Simulation summary

r2SCAN predicts that Ni3Ti-type Pd₃Ti (at 300 K) (remark: metallic, and in good metals electrons carry most of the heat; the lattice part leaves out scattering by electrons, so may be too high) has an electronic thermal conductivity by Wiedemann Franz at 300 K of 20 W/(m K), a lattice thermal conductivity (a) of 4.3 W/(m K), a lattice thermal conductivity (b) of 4.3 W/(m K) and a lattice thermal conductivity (c) of 3.7 W/(m K). r2SCAN predicts that Au₄V (space group No. 87) (at 300 K) (remark: metallic, and in good metals electrons carry most of the heat; the lattice part leaves out scattering by electrons, so may be too high) has an electronic thermal conductivity by Wiedemann Franz at 300 K (PBEsol) of 15 W/(m K), a lattice thermal conductivity (a) of 2.1 W/(m K), a lattice thermal conductivity (b) of 2.1 W/(m K) and a lattice thermal conductivity (c) of 2.4 W/(m K). r2SCAN predicts that OZr₃ (space group No. 167) (at 300 K) (remark: metallic, and in good metals electrons carry most of the heat; the lattice part leaves out scattering by electrons, so may be too high) has an electronic thermal conductivity by Wiedemann Franz at 300 K of 13 W/(m K), a lattice thermal conductivity (a) of 15 W/(m K), a lattice thermal conductivity (b) of 15 W/(m K) and a lattice thermal conductivity (c) of 18 W/(m K). r2SCAN predicts that δ′-dititanium nitride (at 300 K) (remark: metallic, and in good metals electrons carry most of the heat; the lattice part leaves out scattering by electrons, so may be too high) has an electronic thermal conductivity by Wiedemann Franz at 300 K of 19 W/(m K), a lattice thermal conductivity (a) of 48 W/(m K), a lattice thermal conductivity (b) of 48 W/(m K) and a lattice thermal conductivity (c) of 45 W/(m K). r2SCAN predicts that Cu3Au-type MnPt₃ (at 300 K) (remark: metallic, and in good metals electrons carry most of the heat; the lattice part leaves out scattering by electrons, so may be too high) has an electronic thermal conductivity by Wiedemann Franz at 300 K (PBEsol) of 95 W/(m K), a lattice thermal conductivity of 7.0 W/(m K), an isotopically pure lattice thermal conductivity of 7.0 W/(m K), a lattice thermal conductivity in 100 nm grains of 4.9 W/(m K), a lattice thermal diffusivity of 2.6 mm²/s, an isochoric heat capacity of 2.66 MJ/(m³ K) and a heat capacity weighted anharmonic linewidth percent of frequency of 1.4. r2SCAN gives Hf₅Si₃ (space group No. 193) (at 300 K) (remark: metallic, and in good metals electrons carry most of the heat; the lattice part leaves out scattering by electrons, so may be too high) an electronic thermal conductivity by Wiedemann Franz at 300 K of 20 W/(m K), a lattice thermal conductivity (a) of 13 W/(m K), a lattice thermal conductivity (b) of 13 W/(m K) and a lattice thermal conductivity (c) of 28 W/(m K). r2SCAN predicts that beta-Cu₃Ti (at 300 K) (remark: metallic, and in good metals electrons carry most of the heat; the lattice part leaves out scattering by electrons, so may be too high) has an electronic thermal conductivity by Wiedemann Franz at 300 K of 26 W/(m K), a lattice thermal conductivity of 6.1 W/(m K), an isotopically pure lattice thermal conductivity of 6.2 W/(m K), a lattice thermal conductivity in 100 nm grains of 4.8 W/(m K), a lattice thermal diffusivity of 2.0 mm²/s, an isochoric heat capacity of 3.08 MJ/(m³ K) and a heat capacity weighted anharmonic linewidth percent of frequency of 1.5. r2SCAN gives C54 TiGe2 (space group Fddd) (at 300 K) (remark: metallic, and in good metals electrons carry most of the heat; the lattice part leaves out scattering by electrons, so may be too high) an electronic thermal conductivity by Wiedemann Franz at 300 K of 52 W/(m K), a lattice thermal conductivity of 9.5 W/(m K), an isotopically pure lattice thermal conductivity of 10 W/(m K), a lattice thermal conductivity in 100 nm grains of 6.0 W/(m K), a lattice thermal diffusivity of 3.9 mm²/s, an isochoric heat capacity of 2.44 MJ/(m³ K) and a heat capacity weighted anharmonic linewidth percent of frequency of 1.0. r2SCAN gives AlB2-type scandium diboride (at 300 K) (remark: metallic, and in good metals electrons carry most of the heat; the lattice part leaves out scattering by electrons, so may be too high) an electronic thermal conductivity by Wiedemann Franz at 300 K of 84 W/(m K), a lattice thermal conductivity (a) of 81 W/(m K), a lattice thermal conductivity (b) of 81 W/(m K) and a lattice thermal conductivity (c) of 66 W/(m K). r2SCAN predicts that Cr3Si-type Nb₃Si (at 300 K) (remark: metallic, and in good metals electrons carry most of the heat; the lattice part leaves out scattering by electrons, so may be too high) has an electronic thermal conductivity by Wiedemann Franz at 300 K of 6.5 W/(m K), a lattice thermal conductivity of 14 W/(m K), an isotopically pure lattice thermal conductivity of 14 W/(m K), a lattice thermal conductivity in 100 nm grains of 7.4 W/(m K), a lattice thermal diffusivity of 5.9 mm²/s, an isochoric heat capacity of 2.33 MJ/(m³ K) and a heat capacity weighted anharmonic linewidth percent of frequency of 2.1. r2SCAN predicts that Sc₅Si₃ (space group No. 193) (at 300 K) (remark: metallic, and in good metals electrons carry most of the heat; the lattice part leaves out scattering by electrons, so may be too high) has an electronic thermal conductivity by Wiedemann Franz at 300 K of 7.9 W/(m K), a lattice thermal conductivity of 6.7 W/(m K), an isotopically pure lattice thermal conductivity of 6.7 W/(m K), a lattice thermal conductivity in 100 nm grains of 4.3 W/(m K), a lattice thermal diffusivity of 3.5 mm²/s, an isochoric heat capacity of 1.91 MJ/(m³ K) and a heat capacity weighted anharmonic linewidth percent of frequency of 1.3. r2SCAN predicts that niobium sesquioxide (Nb₂O₃) (space group No. 15) (at 300 K) (remark: metallic, and in good metals electrons carry most of the heat; the lattice part leaves out scattering by electrons, so may be too high) has an electronic thermal conductivity by Wiedemann Franz at 300 K of 11 W/(m K), a lattice thermal conductivity of 24 W/(m K), an isotopically pure lattice thermal conductivity of 24 W/(m K), a lattice thermal conductivity in 100 nm grains of 13 W/(m K), a lattice thermal diffusivity of 8.5 mm²/s, an isochoric heat capacity of 2.79 MJ/(m³ K) and a heat capacity weighted anharmonic linewidth percent of frequency of 0.67. r2SCAN gives ε-Cu3Sn (space group Pmmn) (at 300 K) (remark: metallic, and in good metals electrons carry most of the heat; the lattice part leaves out scattering by electrons, so may be too high) an electronic thermal conductivity by Wiedemann Franz at 300 K of 120 W/(m K), a lattice thermal conductivity (a) of 2.4 W/(m K), a lattice thermal conductivity (b) of 1.8 W/(m K) and a lattice thermal conductivity (c) of 1.5 W/(m K). In experiments on it, the thermal conductivity is 70.4 W/(m K) (orthorhombic Cu3Ti type). r2SCAN gives Pd3In7 (space group Im-3m) (at 300 K) (remark: metallic, and in good metals electrons carry most of the heat; the lattice part leaves out scattering by electrons, so may be too high) an electronic thermal conductivity by Wiedemann Franz at 300 K of 58 W/(m K), a lattice thermal conductivity of 1.9 W/(m K), an isotopically pure lattice thermal conductivity of 1.9 W/(m K), a lattice thermal conductivity in 100 nm grains of 1.2 W/(m K), a lattice thermal diffusivity of 1.0 mm²/s, an isochoric heat capacity of 1.88 MJ/(m³ K) and a heat capacity weighted anharmonic linewidth percent of frequency of 3.6.